First-principles data

- gaseous Mg(NH2)(OiPr)⁺, doublet, cation of: amido(isopropoxo)magnesium: ωB97X-D3(BJ) Mg-N distance 2.093 Å, Mg-O distance 1.718 Å, N-Mg-O angle 177 degrees